DFT results

Within r2SCAN+U, VMgO3 (P-1) is found to have a calculated smallest valence-to-conduction band separation at the same k-point of 1.42 eV.
Within DFT (r2SCAN), V6Si5 (Ibam) is found to have a maximum local magnetic moment of 0.90 μ_B, a magnetization of 0.11 T, an absolute value of the spin polarization at E_F of 16 % and an energy change from FM to the most stable non-FM ordering of 10 meV per magnetic atom.
Within AMSET (on HSE06's bands), Cu2WSe4 (I-42m) is found to have an electron mobility in the photodiode of 47.6 cm2/V·s and a hole drift mobility in the photodiode of 194.8 cm2/V·s.
Within r2SCAN+rVV10, Cu2AgSbS4 (I-42m) is found to have a crystallographic density D_x of 4.90 g/cc, an energy relative to competing phases of 27 meV per atom and an atomization energy per atom of 3.57 eV/atom.
Within DFT (r2SCAN), Sr3La2Ge3O12 (Ia-3d) is found to have a crystallographic density D_x of 5.24 g/cc and an atomization energy per atom of 5.77 eV/atom.
In the lab, CaMgSiO4 (Pnma) shows a thermal conductivity of 3.18 W/(m K) (monticellite, 298 K). monticellite (CaMgSiO4) (Pnma) (temperature: 300) was studied in DFT (PBEsol), where its phonon thermal conductivity κ_ph in the best heat-conducting direction at 300 K (Boltzmann transport, PBEsol functional) equals 7.45 W/(m K), its κ_l,avg (300 K, isotopically pure, BTE, PBEsol) equals 6.61 W/(m K), its four-phonon scattering fraction for heat-carrying phonons at 300 K (BTE, PBEsol) equals 5.0 %, its MFP above which phonons contribute half of κ_L at 300 K from the Boltzmann transport equation with PBEsol equals 25.3 nm, its phonon thermal conductivity in the a direction at 300 K from the BTE with PBEsol force constants equals 4.78 W/(m K) and its κ_L along b at 300 K (BTE, PBEsol) equals 7.45 W/(m K).
Within DFT (r2SCAN), Sc6S5 (C2/m) is found to have a shear modulus of 52 GPa and a modulus of elasticity in tension of 133 GPa.
Within G0W0 from r2SCAN, Nb3MnS6 (P6322) (start: r²SCAN) is found to have a Fermi-level renormalisation factor Z from single-shot GW on r²SCAN of 0.66, a band narrowing at E_F from r2SCAN to G0W0 of -2 % and an occupied band width W_occ (G0W0 starting from r²SCAN) of 7.15 eV.